{"formula": "h-BN", "sg": "P63/mmc, no. 194", "case": "vacancy-N pair (VB–NB), at the measured lattice, charge +1, spin 1, about C2v symmetry, nucleus: B with 3 N at 1.43 to 1.47 Å, 2.51 Å from the atom with the most spin, mean of 2 alike", "xc": "HSE06 hybrid DFT", "remark": "in a test radical the isotropic part was over 25% off the all-electron value", "A(¹¹B) principal value (smallest in magnitude) [MHz]": -0.52, "principal ¹¹B hyperfine coupling constant with the second-largest absolute value [MHz]": -1.04, "¹¹B principal hyperfine component A_zz (largest in magnitude) [MHz]": -2.37, "core-polarization correction to the ¹¹B Fermi-contact hyperfine coupling [MHz]": -0.60}